{"compound": "AgMgZn4", "space_group": "P-6", "method": "RPA@r²SCAN", "remark": "doubtful: the cell and its end members may not have kept one structure", "mixing energy relative to AgZn5 and AgMg5 in the P-62m structure [meV/atom]": -17.36}